Simulation summary

PBE0-D3(BJ) gives gaseous [PbBr2]2 a shortest center-to-ligand Pb-Br distance of 2.619 Å, a largest Pb-Br separation between central Pb and a ligand Br of 2.873 Å, an IAO charge on the central Pb of 0.69 e, a q_Bader(Pb), central atom of 1.12 e and an internuclear distance between the central atoms of 3.782 Å.